Relaxed structures from a DFT study of the 180° domain wall on (11-20) in wurtzite Al0.667Mg0.167Hf0.167N

They can include metastable forms and reference structures, such as a clean host or a free molecule. Learned potentials proposed many of the starting structures, and made any amorphous part.

The alloy with the wall at one place (Al80Hf20Mg20N120), relaxed in r2SCAN+rVV10:
240
Lattice="10.0656 0 0 0 11.2071 0 0.0227 2.7883 24.3268" pbc="T T T"
N 0.317 4.812 0.654
N 0.433 10.41 0.701
N 2.875 3.095 0.83
Hf 4.964 3.124 0.822
Al 2.21 4.938 0.842
Al 9.864 8.64 0.841
N 2.859 8.668 0.817
Al 2.377 10.467 0.803
N 7.695 3.11 0.946
Al 9.683 3.137 0.86
Al 7.312 4.951 0.928
N 5.346 5.081 0.852
Al 4.763 8.628 0.939
Mg 7.327 10.533 0.855
N 7.976 8.681 0.96
N 5.175 10.472 0.998
Hf 9.991 0.382 2.32
N 0.422 7.738 2.313
N 2.703 0.338 2.395
N 7.969 0.452 2.434
Al 2.284 2.248 2.437
Mg 9.853 5.779 2.418
Al 4.726 5.889 2.426
Al 2.309 7.708 2.382
N 5.199 7.658 2.412
N 5.365 2.034 2.548
Al 7.295 2.214 2.535
N 0.369 2.367 2.457
N 7.85 5.725 2.454
N 2.787 5.817 2.465
Mg 7.256 7.628 2.54
Al 4.665 11.473 2.48
N 5.397 4.784 3.874
N 2.856 3.06 4.042
Al 7.356 4.901 3.999
Mg 4.627 8.687 4.028
N 2.502 8.76 3.993
Al 4.758 3.025 4.068
N 7.903 3.045 4.116
Al 9.82 3.133 4.144
Al 2.222 4.895 4.085
Hf 0.038 8.626 4.099
Al 2.299 10.626 4.058
Hf 7.312 10.573 4.051
N 0.332 10.722 4.114
N 5.274 10.667 4.058
N 0.362 4.875 4.215
N 7.996 8.69 4.204
Hf 4.894 5.773 5.624
N 7.848 5.869 5.557
N 5.505 7.732 5.644
N 2.877 11.587 5.55
Al 4.74 11.6 5.6
N 0.358 2.151 5.7
Al 2.27 2.168 5.664
N 5.365 2.177 5.655
Al 7.286 2.203 5.706
N 2.859 5.682 5.679
Al 9.763 5.78 5.719
Al 7.421 7.682 5.697
N 7.904 11.562 5.735
Al 9.816 11.575 5.694
N 0.209 7.596 5.842
Mg 2.279 7.638 5.767
N 0.187 10.444 7.138
N 7.963 2.948 7.245
Al 4.758 3.087 7.248
Mg 2.262 10.484 7.162
Al 7.382 10.558 7.248
N 5.441 10.681 7.156
N 2.838 3.044 7.288
Al 9.815 3.119 7.264
N 5.336 4.817 7.279
N 0.299 4.918 7.32
Al 2.246 4.916 7.329
Mg 7.381 4.917 7.345
Al 9.767 8.585 7.347
Hf 4.919 8.662 7.337
N 7.817 8.678 7.347
N 2.936 8.596 7.441
N 5.428 2.167 8.764
Al 7.326 2.235 8.804
N 7.85 11.51 8.847
N 0.354 2.29 8.886
Al 2.242 2.267 8.918
N 2.711 5.846 8.917
Al 9.846 5.876 8.929
N 0.346 7.73 8.911
Al 2.261 7.671 8.934
Hf 4.711 11.537 8.886
Hf 9.978 11.49 8.851
N 2.643 11.564 8.95
Mg 4.81 5.819 9.004
N 7.974 5.935 9.003
Al 7.368 7.658 8.98
N 5.498 7.847 9.08
N 7.977 3.151 10.331
N 2.682 3.119 10.514
Mg 4.759 3.168 10.464
Al 9.884 3.216 10.48
N 0.313 5.008 10.54
Al 2.232 4.978 10.537
Al 7.313 5.029 10.524
N 8.014 8.5 10.548
N 2.845 8.635 10.528
N 0.353 10.359 10.462
Hf 7.362 10.406 10.545
Al 2.253 10.455 10.487
N 5.519 4.939 10.621
Al 9.898 8.522 10.553
Al 4.751 8.601 10.621
N 5.281 10.507 10.6
N 2.799 11.575 11.963
N 5.436 1.992 12.076
Al 2.152 2.237 12.068
Hf 7.471 2.196 12.069
N 2.736 5.833 12.144
Al 2.264 7.637 12.12
N 0.38 7.685 12.142
Al 4.754 11.486 12.143
N 7.921 11.456 12.118
Mg 9.956 11.451 12.127
N 0.217 2.307 12.152
N 7.923 5.841 12.188
Al 9.825 5.879 12.152
Mg 4.817 5.952 12.167
Al 7.344 7.673 12.197
N 5.482 7.923 12.153
N 2.925 8.593 13.579
N 7.99 8.607 13.625
N 2.773 3.063 13.703
Hf 4.863 3.137 13.701
Al 9.788 3.241 13.745
N 0.279 4.984 13.746
Al 2.215 4.952 13.724
Al 4.853 8.622 13.746
Al 9.831 8.552 13.738
Hf 2.536 10.515 13.712
N 7.793 3.175 13.847
Al 7.328 5.047 13.81
N 0.44 10.374 13.751
Mg 7.322 10.434 13.761
N 5.04 10.628 13.817
N 5.416 5.003 13.878
N 5.033 7.703 15.309
N 9.859 2.347 15.429
N 2.325 5.697 15.425
Al 0.437 5.907 15.443
Mg 2.928 7.598 15.416
N 10.069 7.717 15.423
Hf 0.121 11.524 15.36
Al 5.509 11.572 15.405
N 4.876 2.148 15.513
Al 2.883 2.257 15.475
Al 7.931 2.275 15.513
N 7.417 5.786 15.501
Al 5.518 5.946 15.504
Mg 7.88 7.743 15.461
N 7.526 11.595 15.512
N 2.223 11.679 15.479
N 2.305 3.176 16.942
N 4.891 10.638 16.906
Al 5.478 3.2 17.031
Al 0.456 3.256 16.989
Al 2.947 4.964 17.007
N 4.861 4.969 17.04
Al 7.986 5.005 17.038
N 9.892 5.014 17.05
Al 0.385 8.508 17.046
Mg 5.498 8.591 17.031
Hf 2.873 10.493 17.046
Al 7.953 10.514 17.037
N 7.395 3.162 17.057
N 2.275 8.601 17.147
N 9.948 10.448 17.094
N 7.53 8.783 17.246
N 4.958 2.252 18.53
Al 7.993 2.322 18.625
N 9.935 2.31 18.603
Al 0.446 5.867 18.63
Al 5.412 5.902 18.649
N 7.375 5.874 18.633
N 4.774 7.621 18.623
Hf 5.424 11.572 18.636
N 7.562 11.62 18.567
Mg 2.935 2.32 18.666
N 2.33 5.822 18.672
Al 2.949 7.664 18.689
Al 7.989 7.69 18.672
N 9.923 7.692 18.71
Hf 0.411 11.551 18.733
N 2.447 11.446 18.809
N 7.551 3.107 20.24
N 9.881 4.928 20.192
Al 7.948 4.956 20.195
N 2.349 8.701 20.213
Al 0.434 3.14 20.272
Mg 5.469 3.16 20.26
Al 2.958 4.955 20.285
N 4.842 5.085 20.275
Mg 5.368 8.525 20.287
N 7.478 8.536 20.314
Al 0.487 8.605 20.269
Hf 7.899 10.467 20.26
N 4.888 10.566 20.348
N 2.296 3.157 20.4
Al 2.97 10.452 20.383
N 9.95 10.504 20.414
Al 5.529 5.934 21.79
N 7.485 5.878 21.778
N 7.311 11.6 21.835
N 4.741 13.175 21.804
Al 2.887 13.311 21.823
Al 8.006 13.414 21.81
N 2.299 5.754 21.922
Al 7.936 7.681 21.908
N 9.899 7.85 21.902
N 2.37 11.441 21.939
Al 5.383 11.462 21.895
N 9.952 13.313 21.868
Hf 0.288 5.839 21.98
Mg 2.974 7.728 21.951
Al 0.487 11.476 21.984
N 4.989 7.662 22.066
N 7.272 2.923 23.332
N 4.881 4.957 23.344
Al 0.517 3.008 23.448
N 2.503 3.045 23.491
Hf 5.276 2.951 23.466
Mg 7.825 4.834 23.498
Al 2.909 4.913 23.454
N 7.423 8.542 23.527
Al 0.483 8.714 23.484
Al 5.457 8.662 23.483
Al 2.994 10.509 23.517
N 5.03 10.54 23.517
N 9.914 10.522 23.467
N 2.376 8.788 23.617
Hf 7.819 10.539 23.565
N 9.954 4.749 23.701
